Y2O2Te [Fddd] / r²SCAN / rms atomic displacement of yttrium per Cartesian direction at 298 K: 0.079 Å / rms atomic displacement of oxygen per Cartesian direction at 298 K: 0.082 Å / rms atomic displacement of tellurium per Cartesian direction at 298 K: 0.089 Å
CNSTl [Pbcm] / r²SCAN / rms atomic displacement of thallium per Cartesian direction at 298 K: 0.204 Å / rms atomic displacement of carbon per Cartesian direction at 298 K: 0.181 Å / rms atomic displacement of nitrogen per Cartesian direction at 298 K: 0.232 Å / rms atomic displacement of sulfur per Cartesian direction at 298 K: 0.183 Å
MnTiO3 [Cmcm] / r2SCAN+U / rms atomic displacement of manganese per Cartesian direction at 298 K: 0.092 Å / rms atomic displacement of titanium per Cartesian direction at 298 K: 0.084 Å / rms atomic displacement of oxygen per Cartesian direction at 298 K: 0.115 Å
P<sub>4</sub>Th<sub>3</sub> [I-43d] / r²SCAN / rms atomic displacement of thorium per Cartesian direction at 298 K: 0.070 Å / rms atomic displacement of phosphorus per Cartesian direction at 298 K: 0.078 Å
CsK<sub>2</sub>O<sub>8</sub>P<sub>2</sub>Yb [P-3m1] / r²SCAN / rms atomic displacement of cesium per Cartesian direction at 298 K: 0.126 Å / rms atomic displacement of potassium per Cartesian direction at 298 K: 0.130 Å / rms atomic displacement of ytterbium per Cartesian direction at 298 K: 0.076 Å / rms atomic displacement of phosphorus per Cartesian direction at 298 K: 0.076 Å / rms atomic displacement of oxygen per Cartesian direction at 298 K: 0.128 Å
ordered inverse spinel O<sub>4</sub>SnZn<sub>2</sub> [P4<sub>1</sub>22] / r²SCAN / rms atomic displacement of zinc per Cartesian direction at 298 K: 0.078 Å / rms atomic displacement of tin per Cartesian direction at 298 K: 0.062 Å / rms atomic displacement of oxygen per Cartesian direction at 298 K: 0.075 Å
P<sub>2</sub>PdRb<sub>2</sub> [Cmcm] / r2SCAN+rVV10 / rms atomic displacement of rubidium per Cartesian direction at 298 K: 0.156 Å / rms atomic displacement of palladium per Cartesian direction at 298 K: 0.122 Å / rms atomic displacement of phosphorus per Cartesian direction at 298 K: 0.132 Å
Sb8Te9 [R-3m] / r2SCAN+rVV10 / rms atomic displacement of antimony per Cartesian direction at 298 K: 0.125 Å / rms atomic displacement of tellurium per Cartesian direction at 298 K: 0.107 Å
sulvanite-type Cu<sub>3</sub>S<sub>4</sub>Ta / r²SCAN / rms atomic displacement of copper per Cartesian direction at 298 K: 0.122 Å / rms atomic displacement of tantalum per Cartesian direction at 298 K: 0.077 Å / rms atomic displacement of sulfur per Cartesian direction at 298 K: 0.098 Å
NdScGe [I4/mmm] / r²SCAN / rms atomic displacement of neodymium per Cartesian direction at 298 K: 0.082 Å / rms atomic displacement of scandium per Cartesian direction at 298 K: 0.094 Å / rms atomic displacement of germanium per Cartesian direction at 298 K: 0.084 Å
As<sub>4</sub>Hf<sub>2</sub>Ni<sub>2</sub>Rh<sub>2</sub>Ti [Pm] / r²SCAN / rms atomic displacement of hafnium per Cartesian direction at 298 K: 0.069 Å / rms atomic displacement of titanium per Cartesian direction at 298 K: 0.073 Å / rms atomic displacement of nickel per Cartesian direction at 298 K: 0.078 Å / rms atomic displacement of rhodium per Cartesian direction at 298 K: 0.076 Å / rms atomic displacement of arsenic per Cartesian direction at 298 K: 0.072 Å
BaH<sub>3</sub>N<sub>3</sub>NaO<sub>6</sub>P<sub>3</sub> [C2/m] / r²SCAN / rms atomic displacement of sodium per Cartesian direction at 298 K: 0.152 Å / rms atomic displacement of barium per Cartesian direction at 298 K: 0.093 Å / rms atomic displacement of phosphorus per Cartesian direction at 298 K: 0.093 Å / rms atomic displacement of oxygen per Cartesian direction at 298 K: 0.120 Å / rms atomic displacement of nitrogen per Cartesian direction at 298 K: 0.104 Å / rms atomic displacement of hydrogen per Cartesian direction at 298 K: 0.177 Å
Ba2CuOsO6 [I4/mmm] / r²SCAN / rms atomic displacement of barium per Cartesian direction at 298 K: 0.088 Å / rms atomic displacement of copper per Cartesian direction at 298 K: 0.086 Å / rms atomic displacement of osmium per Cartesian direction at 298 K: 0.067 Å / rms atomic displacement of oxygen per Cartesian direction at 298 K: 0.101 Å
CsVF4 [P2/c] / r2SCAN+U / rms atomic displacement of cesium per Cartesian direction at 298 K: 0.135 Å / rms atomic displacement of vanadium per Cartesian direction at 298 K: 0.082 Å / rms atomic displacement of fluorine per Cartesian direction at 298 K: 0.135 Å
Al<sub>2</sub>AsMnO<sub>8</sub> [Cmmm] / r2SCAN+U / rms atomic displacement of manganese per Cartesian direction at 298 K: 0.050 Å / rms atomic displacement of aluminum per Cartesian direction at 298 K: 0.058 Å / rms atomic displacement of arsenic per Cartesian direction at 298 K: 0.049 Å / rms atomic displacement of oxygen per Cartesian direction at 298 K: 0.062 Å
BaBe<sub>2</sub>O<sub>7</sub>Si<sub>2</sub> [Pnma] / r²SCAN / rms atomic displacement of barium per Cartesian direction at 298 K: 0.094 Å / rms atomic displacement of beryllium per Cartesian direction at 298 K: 0.074 Å / rms atomic displacement of silicon per Cartesian direction at 298 K: 0.061 Å / rms atomic displacement of oxygen per Cartesian direction at 298 K: 0.080 Å
KIn(SeO3)2 [Pnma] / r²SCAN / rms atomic displacement of potassium per Cartesian direction at 298 K: 0.123 Å / rms atomic displacement of indium per Cartesian direction at 298 K: 0.089 Å / rms atomic displacement of selenium per Cartesian direction at 298 K: 0.097 Å / rms atomic displacement of oxygen per Cartesian direction at 298 K: 0.123 Å
La<sub>2</sub>N<sub>2</sub>S [C2/c] / r²SCAN / rms atomic displacement of lanthanum per Cartesian direction at 298 K: 0.075 Å / rms atomic displacement of nitrogen per Cartesian direction at 298 K: 0.087 Å / rms atomic displacement of sulfur per Cartesian direction at 298 K: 0.084 Å
Cs<sub>2</sub>Ni<sub>3</sub>Se<sub>4</sub> [Fmmm] / r2SCAN+rVV10 / rms atomic displacement of cesium per Cartesian direction at 298 K: 0.136 Å / rms atomic displacement of nickel per Cartesian direction at 298 K: 0.112 Å / rms atomic displacement of selenium per Cartesian direction at 298 K: 0.114 Å
orthorhombic inverse perovskite Ca<sub>3</sub>GeO [Pnma] / r²SCAN / rms atomic displacement of calcium per Cartesian direction at 298 K: 0.109 Å / rms atomic displacement of germanium per Cartesian direction at 298 K: 0.095 Å / rms atomic displacement of oxygen per Cartesian direction at 298 K: 0.080 Å
Ba<sub>4</sub>Ga<sub>4</sub>Se<sub>12</sub>Sn [P-42<sub>1</sub>c] / r2SCAN+rVV10 / rms atomic displacement of barium per Cartesian direction at 298 K: 0.124 Å / rms atomic displacement of gallium per Cartesian direction at 298 K: 0.110 Å / rms atomic displacement of tin per Cartesian direction at 298 K: 0.111 Å / rms atomic displacement of selenium per Cartesian direction at 298 K: 0.119 Å
GeMnSe<sub>4</sub> [P2/m] / r2SCAN+rVV10 / rms atomic displacement of manganese per Cartesian direction at 298 K: 0.097 Å / rms atomic displacement of germanium per Cartesian direction at 298 K: 0.108 Å / rms atomic displacement of selenium per Cartesian direction at 298 K: 0.103 Å
L12 Ir<sub>3</sub>Ti [Pm-3m] / r²SCAN / rms atomic displacement of titanium per Cartesian direction at 298 K: 0.059 Å / rms atomic displacement of iridium per Cartesian direction at 298 K: 0.050 Å
scheelite-type GeO<sub>4</sub>Th / r²SCAN / rms atomic displacement of thorium per Cartesian direction at 298 K: 0.061 Å / rms atomic displacement of germanium per Cartesian direction at 298 K: 0.060 Å / rms atomic displacement of oxygen per Cartesian direction at 298 K: 0.081 Å